Simulation summary

Rb3Tl2I5 in C2/m, Rb vacancy (V_Rb), site 4i at 0.2 0 0.8 by r2SCAN+rVV10 with HSE06 band edges (remark: further charges may be stable) => (0/−) acceptor level above the valence band 0.85 eV, (0/−) acceptor level below the conduction band 2.95 eV
Ce2Ni3AuSn4 in P-4m2 by r2SCAN => magnetic moment per atom 0.00 μ_B/atom
MgTi3Zn4 in Pmmm, (001) surface, ending in MgZn over TiZn and, on the other side, ending in TiZn over TiZn and TiZn by r2SCAN => mean E_surf 1.38 J/m2, average isotropic surface stress (positive = tensile) 0.8 N/m
ZnSiAsP in I212121, Co on Zn's site by r2SCAN with HSE06 band edges (remark: further charges may be stable) => full width at half maximum of the emission band at room temperature for hole capture at charge -1 0.24 eV
Sb4Se3S3 in Pmc21, (001) surface, ending in Se over Sb, from the bulk band edges by r2SCAN+rVV10 => ionization potential 5.32 eV
Co2VAl in Fm-3m, neutral Al vacancy (Vac_Al), Al-rich by r2SCAN => defect formation energy 4.17 eV
4H-silicon carbide, F–Al complex (F_C–Al_Si) by HSE06 (remark: shallow levels aren't counted) => highest stable q 2 e, minimum stable defect charge q 0 e
Ag3Sn2Ge3P6 in I-43m, As atom occupying a P lattice site (As_P), in the growth that favours it most by r2SCAN with HSE06 band edges => defect formation energy of the 0 charge state for EF at the valence band edge -0.02 eV
Rh6Zn5Si(100) surface in Immm, top layer Rh6Zn5Si, then Rh6Zn5Si by r2SCAN => workfunction 4.80 eV
BaVN2(021) surface in Cmce, top layer VN2, then BaV by r2SCAN => workfunction 2.89 eV
MnFeO(BO3) in Pnma, (110) surface, ending in half a plane of O over O by r2SCAN+U => onset of empty surface states below the bulk CB edge 0.41 eV, directionally averaged tensile surface stress 1.6 N/m
perovskite CrPuO3(100) surface, top layer 2 O, then Pu by r2SCAN => ESS − EV (filled surface states) 0.15 eV, onset of empty surface states below the bulk CB edge 0.17 eV, directionally averaged tensile surface stress 1.3 N/m
SnB4S7(100) surface in Pmn21, top layer SnS, then BS2, from the bulk band edges by r2SCAN => ionization potential 5.34 eV
SrCaZnSbAs in Cmc21, (010) surface, ending in Sr over As, from the bulk band edges by r2SCAN+rVV10 => electron affinity 1.21 eV
MgO in Fm-3m, Li on Mg's site next to Sc on Mg's site by HSE06 => total spin moment for q = +1 1 μ_B, total spin moment for q = 0 0 μ_B
GdTi0.375Ga0.625O3 in Pnma, random alloy by r2SCAN+U => formation energy per atom -3.22 eV/atom